Simulation summary

crystal & symmetry & system & theory & remark & result \\
\hline
Au8Cd3 & C2/m, monoclinic & - & optB86b-vdW & - & calculated bandgap energy 0.0 eV \\
Co2Fe2Pt3 & C2/m, monoclinic & - & PBEsol+DMFT & - & largest long-lived d-shell local moment in the paramagnetic state 2.382 Bohr magnetons; largest instantaneous d-shell magnetic moment 2.698 Bohr magnetons \\
AgAl6NiRh4 & C2/m, monoclinic & - & PBEsol & - & V/N 13 Å^3/atom \\
MoGa2 & P6222 & - & PET-OMAD-S (machine-learned potential) & - & softest optical mode frequency at q = 0 (negative if unstable) 50.40 cm⁻¹ \\
ordered Fe7Al0.5Ga0.5 & Cmmm, orthorhombic & - & HSE06 & doubtful & V/N 13 Å^3/atom \\
GeO4Ti & Cmmm, orthorhombic & - & PBEsol & - & arithmetic mean of the Voigt and Reuss shear moduli 121.7 GPa; E_Hill 309.6 GPa; transverse wave speed c_T in a polycrystalline solid 4.864 km/s; θ_D from elastic constants 750.0 K \\
AgHfMgY & P4mm, tetragonal & - & PET-MAD-S 1.6 (machine-learned potential) & - & softest optical mode frequency at q = 0 (negative if unstable) 97.83 cm⁻¹ \\
HfWCSi & R3m & at 5 GPa & LDA & doubtful: the average over energy may be far from the value at the Fermi level itself, and can even change the other way & DOS within ~0.2 eV of E_F 0.318 states/eV per atom \\